Calculated properties

compound; space group; case; theory; remark; computed band gap [eV]
MgY3O; Pm-3m, #221; using the MgLa3O cell parameters; HSE06; -; 0.00
MoGeP; P4/nmm, #129; -; PBEsol; -; 0.00
Al3As2Sb; I-4m2, #119; at p = 6 GPa; HSEsol; -; 1.53
Ag2Sc2S3Se; C2, #5; under biaxial strain of +2% in the (001) plane, other dimensions fixed; PBEsol0; -; 3.40
TaVGa; Imma, #74; -; HSE06; -; 0.00
SrCaRh4Sn4; Cmmm, #65; -1.5% uniaxial deformation along [001]; HSE12s; -; 0.00
Hf2Se2TeS; Pm, #6; -; r2SCAN+D3(BJ); doubtful: the gap is so narrow that the bands may be crossed or inverted; 0.12
Li2MgCdN2; R3m, #160; -; BEEF-vdW; -; 0.38
Ba2IrCu; R3m, #160; (0001) in-plane biaxial strain of +0.75%; PBEsol; -; 0.00
SrPb3S4; Cmmm; -; HSE06; -; 1.28
Sc2In2S; R-3m, #166; -; r2SCAN+SOC; -; 0.00
Sc3In2Ga; P4/mmm, #123; -; r2SCAN+D3(BJ)-ATM+SOC; -; 0.00